Computed values

amorphous InGaZnO4 with a low mass density of 4.75 g cm⁻³, Zn atom (bonded to 4 O; 2.90 Å from the defect) at interstitial H (charge +1; as a hydroxyl; nearest metals Zn at 2.4 Å, In at 2.5 Å, Zn at 2.8 Å, Zn at 2.9 Å and Ga at 3.2 Å) by LAK on r²SCAN geometries (remark: such values missed their lab check; a learned potential made the glass; includes a lasting rearrangement of the glass) => ⁶⁷Zn quadrupole coupling C_Q (eQV_zz/h) -19.9 MHz